{"formula": "bare Ru(0001) surface", "case": "surface Ru atom (bonded to 9 Ru, and to F of the adsorbate; level with the adsorbate-free surface's top heavy atom; one of 11 alike) beside the adsorbed product of the step WF4* → WF3* + F* (earlier: WF6 dissociates at its bond to F, then the fragment gives F to the face), coverage 0.99 × 10¹⁴ cm⁻²", "xc": "r2SCAN+rVV10", "remark": "the product may have lower forms", "shortest bond length Ru-Ru [Å]": 2.56, "longest bond length Ru-Ru [Å]": 2.77, "bond length Ru-F (to the adsorbate) [Å]": 2.25}